Within DFT (r2SCAN), antimony at the vanadium position in VMoN2 (P-6m2) (1/9 substitution) is found to have a unit cell dimension a of 2.831 Å, a cell parameter along the c axis of 5.550 Å, an avg. dopant–NN distance (6 neighbors) of 2.258 Å and a volume change per atom of 3.466 %.

Within DFT (r2SCAN), germanium at the antimony position in GaAl3N2Sb2 (Cmm2) (1/8 substitution) is found to have a unit cell dimension a of 6.234 Å, a lattice constant b of 8.251 Å, a cell parameter along the c axis of 5.752 Å, an avg. dopant–NN distance (5 neighbors) of 2.636 Å and a volume change per atom of -2.061 %.

Fe3RhCo2 (P4/mmm) was studied in DFT (r2SCAN), where its unit cell dimension a equals 2.888 Å and its cell parameter along the c axis equals 8.699 Å.

Zr6PtPd (I4/mmm) was studied in DFT (r2SCAN), where its unit cell dimension a equals 4.715 Å, its cell parameter along the c axis equals 14.87 Å, its density ρ equals 8.526 g/cm³, its mean nearest-neighbour distance equals 2.947 Å and its minimum atomic pair distance r_min equals 2.889 Å.

Within DFT-PBEsol, hafnium at the thorium position in Th2Fe17H3 (R-3m) (1/4 substitution) is found to have a unit cell dimension a of 8.310 Å, a cell parameter along the c axis of 12.00 Å, an avg. dopant–NN distance (3 neighbors) of 2.291 Å and a volume change per atom of -3.522 %.

Within hybrid DFT (HSE06), KCuTe (P-6m2) is found to have a unit cell dimension a of 4.470 Å, a cell parameter along the c axis of 5.114 Å, a density ρ of 4.320 g/cm³, a mean nearest-neighbour distance of 2.932 Å and a minimum atomic pair distance r_min of 2.581 Å.

Within DFT (r2SCAN), La3PSe2 (Immm) is found to have a unit cell dimension a of 4.293 Å, a lattice constant b of 6.083 Å, a cell parameter along the c axis of 12.99 Å, a density ρ of 5.930 g/cm³, a mean nearest-neighbour distance of 3.000 Å and a minimum atomic pair distance r_min of 2.956 Å.

Co substituting for Fe in NaLa2FeO6 (R-3) (1 in 4) was studied in DFT (r2SCAN), where its unit cell dimension a equals 5.669 Å, its cell parameter along the c axis equals 13.18 Å, its avg. dopant–NN distance (6 neighbors) equals 1.842 Å and its volume change per atom equals -0.208 %.

La5P4S (I4/mmm) was studied in DFT (r2SCAN), where its unit cell dimension a equals 4.266 Å, its cell parameter along the c axis equals 30.17 Å, its density ρ equals 5.145 g/cm³, its mean nearest-neighbour distance equals 2.972 Å and its minimum atomic pair distance r_min equals 2.947 Å.

Thallium at the gallium position in La2Au4GaGe3 (P-4m2) (1/4 substitution) was studied in DFT (r2SCAN), where its unit cell dimension a equals 4.450 Å, its cell parameter along the c axis equals 10.72 Å, its avg. dopant–NN distance (4 neighbors) equals 2.797 Å and its volume change per atom equals 1.418 %.

Cadmium at the gallium position (site 2 of 3) in Ga2AlSb3 (Pmm2) (1/8 substitution) was studied in DFT (r2SCAN), where its unit cell dimension a equals 4.374 Å, its lattice constant b equals 13.02 Å, its cell parameter along the c axis equals 6.201 Å, its avg. dopant–NN distance (4 neighbors) equals 2.764 Å and its volume change per atom equals 1.346 %.

HfZr2TiS8 (Cm) was studied in r²SCAN+D3(BJ), where its unit cell dimension a equals 24.06 Å, its lattice constant b equals 3.601 Å and its cell parameter along the c axis equals 6.234 Å.

Zr2RuGe2 (P4/mbm) was studied in DFT (r2SCAN), where its unit cell dimension a equals 6.474 Å and its cell parameter along the c axis equals 4.169 Å.

Within rVV10, silicon at the arsenic position (next to 3 Se) in As2SSe2 (P-1) (1/12 substitution) is found to have a unit cell dimension a of 3.487 Å, a lattice constant b of 8.721 Å, a cell parameter along the c axis of 9.480 Å, an avg. dopant–NN distance (3 neighbors) of 2.423 Å and a volume change per atom of -2.458 %.

Within DFT (r2SCAN), MgGa11B3N3P12 (Cm) is found to have a unit cell dimension a of 6.222 Å, a lattice constant b of 10.77 Å and a cell parameter along the c axis of 15.11 Å.

Within DFT-PBEsol, fluorine at the oxygen position (site 2 of 4) in beta-SrAl2O4 (P6_3) (1/24 substitution) is found to have a unit cell dimension a of 8.952 Å, a cell parameter along the c axis of 8.432 Å, an avg. dopant–NN distance (2 neighbors) of 1.856 Å and a volume change per atom of 1.630 %.